DFT results

r2SCAN with HSE06 band edges run on CuPt2S4 [P2/m], interstitial H, in the growth that favours it most finished: formation energy with the Fermi level at midgap = 0.96 eV
r2SCAN+rVV10 run on Cs₄TlSbCl₁₂ [I4₁/amd], (101) slab, terminated by Cl (out of TlCl₄) over a half layer of Cl, SbCl₂ (out of SbCl₃) and Cl, from the bulk band edges finished: valence band maximum below the vacuum level = 7.04 eV
r2SCAN+rVV10 run on AuCrTe₄ [P2/m], (001) slab, terminated by a half layer of Te over a half layer of Au, a half layer of Te and Te finished: Te surface-atom displacement along the outward normal, referenced to the slab center = 0.08 Å
HSE run on C [Fd3̄m], substitutional Ge neighboring substitutional Si finished: total spin moment for q = +1 = 1 Bohr magnetons, total spin moment for q = 0 = 0 Bohr magnetons
r2SCAN with HSE06 band edges run on K₄SnO₄ [P1̄], Al atom occupying a Sn lattice site finished: (0/−) CTL above the VBM = 2.65 eV, (0/−) CTL below the CBM = 1.36 eV
r2SCAN with HSE06 band edges run on Sr₂Zn₂O₂SeS [P3m1], F atom occupying an O lattice site, Wyckoff position 1c at (2/3, 1/3, 0.94) (remark: further charges may be stable) finished: (+/−) CTL above the VBM = 2.92 eV, (+/−) CTL below the CBM = 0.18 eV
r2SCAN with HSE06 band edges run on Mg₂VN₃ [Cmc2₁], Ni atom occupying a Mg lattice site, Δμ at the growth limit of lowest defect ΔHf (remark: further charges may be stable) finished: defect formation energy of the +4 charge state for EF at the valence band edge = 1.72 eV, defect formation energy of the +3 charge state for EF at the valence band edge = 1.46 eV, defect formation energy of the +2 charge state for EF at the valence band edge = 0.76 eV, defect formation energy of the +1 charge state for EF at the valence band edge = 0.89 eV, defect formation energy of the 0 charge state for EF at the valence band edge = 2.01 eV, defect formation energy of the -1 charge state for EF at the valence band edge = 4.50 eV
r2SCAN with HSE06 band edges run on ordered ZnTe₀.₅S₀.₅ [Cm], F atom occupying a Te lattice site, 2a (0.43, 0, 0.79), allowed μi giving the lowest defect ΔHf finished: defect formation energy of the +1 charge state for EF at the valence band edge = 0.14 eV, defect formation energy of the 0 charge state for EF at the valence band edge = 2.05 eV, defect formation energy of the -1 charge state for EF at the valence band edge = 2.90 eV
r²SCAN run on MnNiP [P-62m], neutral P vacancy, site 1a at 0 0 0, P-rich finished: E_f (unrelaxed) = 2.25 eV, variation of the total magnetic moment = 1.7 Bohr magnetons
r²SCAN run on Heusler LuPd₂In [Fm3̄m], (111) slab, terminated by a half layer of In over Pd finished: E_surf = 1.46 J m⁻²
r2SCAN+rVV10 run on ordered CaSe₀.₈S₀.₂ [Immm], (001) slab, terminated by a half layer of CaS over CaSe finished: tensile surface stress τ averaged over in-plane directions = 0.4 N/m
HSE run on Ti₃GeO₈ [C222], Ti self-interstitial finished: (4+/3+) CTL above the VBM = 3.29 eV, (4+/3+) CTL below the CBM = 0.67 eV, (3+/2+) CTL above the VBM = 3.65 eV, (3+/2+) CTL below the CBM = 0.32 eV